At the MS1 level, cubic Zn$_3$PtSn$_8$ [Pm$\bar{3}$m, No. 221] shows a ΔE$_f$ of -0.08 eV atom⁻¹. At the LAK level, monoclinic Y$_6$AlGaSe$_4$ [C2/m, No. 12] (remark: doubtful: it includes the strain energy of another functional's geometry) shows a ΔE$_f$ of -1.46 eV atom⁻¹. At the LDA level, Cd4SSeTe2 [Amm2] shows a ΔE$_f$ of -0.45 eV atom⁻¹. According to r2SCAN, cubic ZnAgRhH$_6$ [F$\bar{4}$3m, No. 216] has a ΔE$_f$ of 0.11 eV atom⁻¹.